With HSE06 on r2SCAN+rVV10 geometries, we obtain for antipolar Pbca-ZrO$_2$ with 6.25% of the host cations replaced by lanthanum and 1.56% of the oxygen sites left vacant to compensate (coherent with the (111) plane of the polar phase at -2% biaxial strain, in its own most stable orientation, one SQS supercell (Zr$_{30}$La$_2$O$_{63}$)) (remark: not checked against measurements) a highest occupied level relative to that of the polar Pca2_1 film, aligned at the anions of -0.01 eV and a conduction band minimum relative to that of the polar Pca21 film (aligned at the anions) of -0.22 eV.